First-principles data

Within DFT (r2SCAN), TlCu4Se3 (P4/mmm, No. 123) is found to have a states at the Fermi level of 0.35 per eV per atom.